Computed values

1. ordered Hf0.5Zr0.5MoN2 (C2): revPBE (remark: doubtful: it includes the strain energy of another functional's geometry) energy relative to the Pmm2 ordering with 46% unlike pairs -124.2 meV/atom